First-principles data

With r2SCAN+rVV10, we obtain for orthorhombic Ba3SrTe4 (barium strontium telluride) in Cmmm an electric field gradient V_zz at Sr of 0.27 ×10²¹ V/m², an EFG asymmetry (Sr) of 0.54, a magnitude of C_Q(Sr) of 2.00 MHz and a maximum strontium nuclear quadrupole resonance (NQR) frequency of 0.324 MHz.
With r2SCAN, we obtain for rhombohedral LaLuO2 (lanthanum lutetium oxide) in R-3m an electric field gradient V_zz at La of -11.3 ×10²¹ V/m², an EFG asymmetry (La) of 0.00, a magnitude of C_Q(La) of 56.3 MHz, a maximum lanthanum nuclear quadrupole resonance (NQR) frequency of 12.1 MHz, an electric field gradient V_zz at Lu of 13.6 ×10²¹ V/m² and an EFG asymmetry (Lu) of 0.00.